[DFT-r2SCAN] Sc9In3O2 (P-3m1): nearest neighbours (Sc–O) = 2.21 Å, nearest neighbours (Sc–In) = 3.16 Å
[DFT-r2SCAN] Ni4IrPt5 (P4/mmm): states at the Fermi level per eV per atom of its element (Ni 3d) = 1.22, states at the Fermi level per eV per atom of its element (Ir 5d) = 1.74, states at the Fermi level per eV per atom of its element (Pt 5d) = 0.70
[r2SCAN with spin–orbit coupling] Cs2TiOF4 (Cmcm): valence spin splitting = 0.00 meV, valence spin splitting coefficient α = 0.00 eV Å, conduction spin splitting = 0.00 meV, conduction spin splitting coefficient α = 0.00 eV Å
[DFT-r2SCAN] BaPd5Bi2 (Immm): absorption of a small sphere in water (400 to 700 nm) = 23 μm²/μm³, absorption of a small sphere in water (700 to 1350 nm) = 6.5 μm²/μm³
[DFT-HSE06] dibarium trisilicate (P21/c): calculated band gap = 6.30 eV
[DFT-r2SCAN] Zn3GaAl12 (P4/mmm): plasma frequency = 10.78 eV, rms Fermi velocity = 14.6 ×10⁵ m/s, resistivity times mean free path = 6.42 ×10⁻¹⁶ Ω m², lowest plasma frequency = 10.53 eV, highest plasma frequency = 10.91 eV, resistivity times mean free path along best axis = 6.24 ×10⁻¹⁶ Ω m²
[r2SCAN with spin–orbit coupling] PbNp2O8 (C2/m): valence spin splitting = 0.00 meV, valence spin splitting coefficient α = 0.00 eV Å, conduction spin splitting = 0.00 meV, conduction spin splitting coefficient α = 0.00 eV Å
[r2SCAN+rVV10] Fr2Na3Br5 (C2/m): hole mass (along c) = 1.4 m_e, hole mass (along b) = 11 m_e, hole mass (normal to the bc plane) = 28 m_e
[DFT-r2SCAN] Zr5BiAs2 (I4/mcm): interband ε2 (0.5 eV) = 66, interband ε2 (0.75 eV) = 48, interband ε2 (1 eV) = 41, interband ε2 (1.25 eV) = 30, interband ε2 (1.5 eV) = 24, interband ε2 (2 eV) = 16
[DFT-HSE06] PbIn2PuO8 (Cmmm): calculated band gap = 1.90 eV
[r2SCAN+U shifted to the HSE06 gap] Y2MgCoO6 (P21/c): refractive index at 589 nm (at 50° from a) = 2.37, refractive index at 589 nm (at 15° from c) = 2.39, refractive index at 589 nm (along b) = 2.42
[DFT-r2SCAN] Lu3Be2Si4 (C2/m): reflectance (450 nm) = 53 %, reflectance (550 nm) = 56 %, reflectance (633 nm) = 52 %, reflectance (650 nm) = 52 %
[DFT-r2SCAN] Hf3Rh2Ir (P-3m1): unscreened plasma energy of free electrons = 5.37 eV, least unscreened plasma energy over polarisations = 5.26 eV, lowest plasmon = 12.48 eV, plasmonic quality −ε1/ε2 at 633 nm = 0.65, sunlight absorbed by an opaque piece = 38 %, daylight through a 10 nm film = 52 %
[DFT-r2SCAN] PuCu6Al6 (Immm): magnetic moment = 0.00 μB per atom
[r2SCAN+rVV10 shifted to the HSE06 gap] KYGe2Cl8 (P-1): onset of direct absorption at 1 per μm = 4.59 eV, calculated onset above band gap = 0.12 eV, onset of direct absorption at 10 per μm = 4.66 eV, direct absorption at 589 nm = 0.00 per μm, efficiency of an ideal solar cell 0.5 μm thick by direct absorption = 0.0 %
[DFT-r2SCAN] HfTa2Si2 (P4/mbm): elastic constant (C11) = 397 GPa, elastic constant (C12) = 91.8 GPa, elastic constant (C13) = 125 GPa, elastic constant (C33) = 331 GPa, elastic constant (C44) = 141 GPa, elastic constant (C66) = 126 GPa
[DFT-HSE06] Hg2P2Se6 (C2/c): calculated least direct gap = 1.92 eV, calculated band gap with spin-orbit coupling = 1.85 eV, calculated least direct gap with spin-orbit coupling = 1.86 eV
[DFT-r2SCAN] Ti2MnB2 (P4/mbm): volume = 10.3 Å³ per atom
[r2SCAN+rVV10] Li2Hf(OH)6 (R-3): hole mass (in the ab plane) = 3.3 m_e, hole mass (along c) = 3.9 m_e
[r2SCAN shifted to the HSE06 gap] SrIn2SnO6 (R-3): refractive index at long wavelengths = 1.82, electronic permittivity = 3.32, refractive index at 589 nm = 1.86, birefringence at long wavelengths = 0.076, birefringence at 589 nm = 0.083, Abbe number = 33
[DFT-r2SCAN] Ir2Cu (P-3m1): states at Fermi level with spin-orbit coupling = 0.70 per eV per atom, cohesive energy with spin-orbit coupling = 5.50 eV/atom
[DFT-r2SCAN] BaMnCuAs2 (I-4m2): field gradient Vzz (As) = -4.19 ×10²¹ V/m², field gradient's asymmetry (As) = 0.43, quadrupole coupling size (As) = 31.5 MHz, highest NQR line (As) = 16.2 MHz
[DFT-r2SCAN] La3CuZn2 (P4/mmm): plasma frequency = 4.41 eV, rms Fermi velocity = 4.49 ×10⁵ m/s, resistivity times mean free path = 13.6 ×10⁻¹⁶ Ω m², lowest plasma frequency = 4.22 eV, highest plasma frequency = 4.50 eV, resistivity times mean free path along best axis = 13.3 ×10⁻¹⁶ Ω m²
[DFT-r2SCAN] LaPt4Ga (P-6m2): volume = 18.6 Å³ per atom